Boltzmann equation in PET-OMAD, on a structure that the potential relaxed and DFT didn't run on Cs3CuTiTe4 [P2/c], temperature: 200 finished: mean lattice thermal conductivity at 200 K by the Boltzmann equation in a learned potential = 0.24 W/(m K), lattice thermal conductivity in its best direction at 200 K by the Boltzmann equation in a learned potential = 0.33 W/(m K), lattice thermal conductivity in its worst direction at 200 K by the Boltzmann equation in a learned potential = 0.14 W/(m K), ratio of the best direction's lattice thermal conductivity to the worst's at 200 K by the Boltzmann equation in a learned potential = 2.39, mean lattice thermal conductivity with one isotope of each element at 200 K by the Boltzmann equation in a learned potential = 0.25 W/(m K), mean width of the phonons, as a share of their frequency, at 200 K by the Boltzmann equation in a learned potential = 5.3 %
Boltzmann equation in PET-OMAD, on a structure that the potential relaxed and DFT didn't run on Rb₃CuTiSe₄ [P2/c, monoclinic], temperature: 200 finished: mean lattice thermal conductivity at 200 K by the Boltzmann equation in a learned potential = 0.30 W/(m K), lattice thermal conductivity in its best direction at 200 K by the Boltzmann equation in a learned potential = 0.44 W/(m K), lattice thermal conductivity in its worst direction at 200 K by the Boltzmann equation in a learned potential = 0.19 W/(m K), ratio of the best direction's lattice thermal conductivity to the worst's at 200 K by the Boltzmann equation in a learned potential = 2.38, mean lattice thermal conductivity with one isotope of each element at 200 K by the Boltzmann equation in a learned potential = 0.30 W/(m K), mean width of the phonons, as a share of their frequency, at 200 K by the Boltzmann equation in a learned potential = 6.4 %